DFT results

Calculations on a (010) surface slab of Co5Pt6Cu (approximately 11 Å in thickness, {110}-oriented with respect to the parent tetragonal axes) with HISS (remark: doubtful: the run may have ended in a false, metastable or unconverged electronic or spin state) yield a vacuum work function of 4.89 eV.

With PET-OMat-S+D3(BJ) (machine-learned potential), we obtain for a two-dimensional structure of HfZr2S3Se3 (Cm) (2 monolayers) a cleaving energy of 0.44 J m-2.

Calculations on Co on the Ru site in LaYRuPd (F-43m) (1 in every 8 substituted) with DFT-r2SCAN yield a lattice parameter a of 7.048 Å, a mean dopant–neighbour distance over the 8 closest atoms of 3.048 Å and a ΔV_atom/V_atom of -0.166 %.

Calculations on the (111) surface of Rb2TaCl6 (Fm-3m) (17.2 Å film) with PET-MAD-S 1.6 (machine-learned potential) yield a surface energy of 0.09 J m-2.

Calculations on La8As3PS4 (R-3m) with DFT-PBEsol yield a density of electronic states g(E) within roughly 0.4 eV on either side of the Fermi level of 0.388 states/eV per atom.

Calculations on P substituting for B (3-fold site) in UNiB4 (I4/mmm) (1 in 32) with DFT-PBEsol yield a lattice parameter a of 7.419 Å, a cell length c of 8.490 Å, a mean dopant–neighbour distance over the 3 closest atoms of 1.928 Å and a ΔV_atom/V_atom of 1.521 %.

With DFT-HSE06, we obtain for the La2Cu2O5(100) surface (Pbam) (film 8.1 angstroms in thickness) a calculated band gap Eg of 0.00 eV.

With PBEsol+DMFT, we obtain for a neutral H interstitial in NbMnAu2 (P4/mmm) (simulation box of 32 atoms) a largest screened d-shell local moment in the paramagnetic phase of 3.695 μB and a maximum short-time (τ = 0) d-shell moment of 3.806 μB.

With PET-OMat-S (machine-learned potential), we obtain for the (100) surface of AgCuAu2Sn2 (Immm) (4.0 Å film) a surface energy of 0.62 J m-2.

With HSE03, we obtain for La on the Mo site (site 1 of 2) in δ-MoN (P63mc) (1 in every 16 substituted) a density of electronic states g(E) within roughly 0.4 eV on either side of the Fermi level of 0.337 states/eV per atom.

With DFT-r2SCAN, we obtain for Al substituting for Zn in K2ZnGe2O6 (C2221) (1 in 4) (remark: doubtful) a substitution energy E_sub of -2.05 eV.

Calculations on a two-dimensional structure of Nb3Br8 (P-3m1) (2 monolayers) with MGGAC yield a density of electronic states g(E) within roughly 0.2 eV on either side of the Fermi level of 0.495 states/eV per atom.

Calculations on the (100) surface of Mg2LaZn4 (I4/mmm) (10.4 Å film) with DFT-PBEsol yield a calculated band gap Eg of 0.00 eV.

Calculations on a neutral Ba monovacancy (site 1 of 2) in Ba3Ti2MoO9 (P-3m1) (simulation box of 30 atoms) with DFT-r2SCAN yield a density of electronic states g(E) within roughly 0.4 eV on either side of the Fermi level of 0.244 states/eV per atom.

With DFT-r2SCAN, we obtain for GaAl3P2Sb2 (Cm) a formation enthalpy of -0.40 eV atom⁻¹.

Calculations on a two-dimensional structure of WSSe (Pnma) (3 monolayers) with HSE06+D3(BJ) yield an electron affinity χ of 3.63 eV.